DFT results

rev-vdW-DF2 run on dissociation of adsorbed HCOOH into adsorbed HCO and OH on Mo(110) with 2.3 ethylcyclopentadienyl (EtCp) per nm² already adsorbed, cell cross-section 1.75 nm^2 finished: breaking C-O bond distance at the TS = 1.88 Å, magnitude of the TS imaginary frequency with the slab atoms held fixed = 349 cm^-1, net Bader charge on the adsorbate in the activated complex = -1.28 e, ΔE_ZPE‡ for the forward reaction = -0.07 eV
rev-vdW-DF2 run on surface reaction CHCHO_ads → C2H2_ads + O_ads on single-crystal Rh(100) finished: breaking C-O bond distance at the TS = 1.94 Å, magnitude of the TS imaginary frequency with the slab atoms held fixed = 421 cm^-1, net Bader charge on the adsorbate in the activated complex = -0.84 e, ΔE_ZPE‡ for the forward reaction = -0.08 eV